DFT results

| Crystal | Symmetry | System | Theory | Result |
|---|---|---|---|---|
| TaNiPd4Au4 | Cmmm | - | r²SCAN | ρ_calc 15.37 g cm⁻³; formation energy with respect to competing phases 2 meV/atom; cohesive energy of the solid 4.52 eV atom⁻¹; density of states at the Fermi level 0.39 per eV per atom |
| lithium orthothiophosphate | Pmn2_1 | - | HSE06 | formation energy -1.04 eV atom⁻¹ |
| molybdic oxide | P6_3/m | - | r²SCAN | magnetic moment 0.00 μB/atom |
| Ba2Pt3O8 | R-3m | (0001) slab | r²SCAN | E_surf 0.60 J m-2 |